Simulation summary

mBEEF run on Ta2PtAl3 in R-3m finished: atomic volume = 15.1 Å^3/atom
PET-OMAD-S (machine-learned potential) run on TiNbCuAl3 in R3m finished: atomic volume = 14.8 Å^3/atom
HSE06 run on ZrCuSn in P63mc, biaxial ε_∥ = +0.5%, (0001) plane finished: atomic volume = 18.8 Å^3/atom
PET-OMat-S (machine-learned potential) run on chalcopyrite Ga0.5Al0.5N, biaxial ε_∥ = -0.75%, (001) plane finished: atomic volume = 11.1 Å^3/atom
SevenNet-l3i5 (machine-learned potential) run on TaMo2SiC4 in P3m1 (remark: doubtful: it relaxed to a cell whose proportions differ from the given one's by over 8%) finished: atomic volume = 12.7 Å^3/atom
PBEsol run on Cd3In2GaBi3S3 in Cm finished: atomic volume = 30.1 Å^3/atom
PBEsol run on La2Y2BiSb in Imma finished: atomic volume = 30.7 Å^3/atom
PET-OMat-S (machine-learned potential) run on V9Ti2Re in Cmmm, biaxial ε_∥ = +2%, (010) plane finished: atomic volume = 14.2 Å^3/atom
HSE06 run on BaSrMg4Cu4 in Cmmm finished: atomic volume = 23.7 Å^3/atom
HISS run on InGa2 in C2/m finished: atomic volume = 20.9 Å^3/atom
MS-PBEl run on ordered TaSi1.5Ge0.5C2 in I-4m2, biaxial ε_∥ = -4.5%, (110) plane finished: atomic volume = 13.2 Å^3/atom
r2SCAN run on GaO in Imm2, -1% uniaxial strain along [010] finished: atomic volume = 15.2 Å^3/atom
r²SCAN+rVV10 run on BaTlO6I in P312 finished: atomic volume = 16.5 Å^3/atom
r²SCAN+rVV10 run on OsNi5 in Cmmm finished: atomic volume = 10.9 Å^3/atom
LDA run on Ag2SiS3 in Cmc21 finished: atomic volume = 19.9 Å^3/atom
PET-MAD-S 1.6 (machine-learned potential) run on SrIn2PbCl6 in R3 finished: atomic volume = 33.8 Å^3/atom
r²SCAN+SOC run on ScTaP2 in I41/amd finished: atomic volume = 17.0 Å^3/atom
PET-OMat-S (machine-learned potential) run on BaAuGa2Si in I4mm finished: atomic volume = 22.6 Å^3/atom
optB88-vdW run on ordered Cd0.5Hg0.5Se in P3m1 finished: atomic volume = 29.4 Å^3/atom
mBEEF run on BaAg2Te2 in P-3m1 finished: atomic volume = 31.4 Å^3/atom
PBEsol run on HfScCu in P4/nmm finished: atomic volume = 18.6 Å^3/atom
r2SCAN run on CrGeSTe in R-3m (remark: doubtful: it relaxed to a cell whose proportions differ from the given one's by over 8%) finished: atomic volume = 22.3 Å^3/atom
r2SCAN run on ordered Cs0.5K0.25Rb0.25CaSb in I4mm finished: atomic volume = 42.1 Å^3/atom
GFN1-xTB (tight binding) run on Al3PAs2 in I-4m2, +0.8% biaxial strain in the (110) plane finished: atomic volume = 21.7 Å^3/atom